Computed values

[RPBE ΔSCF on r2SCAN+rVV10 geometries] pristine ruthenium (0001) substrate, surface Ru atom (bonded to H and 9 Ru; level with the adsorbate-free surface's top heavy atom; one of 3 alike) beside adsorbed atomic H, coverage 0.99 per nm²: core-level Ru 3d5/2 binding energy (from the Fermi level, calibrated to one measured line) = 279.68 eV, core-level Ru 3d5/2 binding-energy shift (relative to the substrate's own line) = -0.31 eV